Calculated properties

Al2GaB2P5 (space group No. 8), uniaxially strained by +4.5% along [010], zero transverse strain
functional: vdW-DF3-opt1
energy relative to the unstrained cell: 18.04 meV/atom
uniaxial stress, positive in tension: 7.514 GPa